| Compound | Symmetry | Case | Method | Formation energy E<sub>f</sub> [eV] |
|---|---|---|---|---|
| Rb2H2SeO2Cl4 | Cmc21 | neutral H vacancy (site 1 of 2), 44-atom cell, from the pure elements | r²SCAN | 2.99 |
| Y3PdIn5 | P31m | neutral Pd interstitial, 27-atom cell, from the pure elements | GGA-PBEsol | 0.57 |